{"formula": "monoclinic zirconium dioxide", "case": "chlorine-hafnium pair (Cl_O–Hf_Zr), charge 0, spin 1/2, on the O site with 3 Zr at a mean 2.09 Å, about C1 symmetry, nucleus: Cl with 1 Hf at 2.42 Å, 2 Zr at 2.44 to 2.59 Å and 3 O at 2.65 to 2.70 Å, part of the defect, 2.44 Å from the atom with the most spin", "xc": "PBEsol on HSE06 geometries", "remark": "the isotropic part lacks core polarization; in a test radical the isotropic part was over 25% off the all-electron value", "isotropic part of the ³⁵Cl hyperfine interaction [MHz]": -2.10, "anisotropic HFCC b for ³⁵Cl (A∥ = a_iso + 2b) [MHz]": 0.44}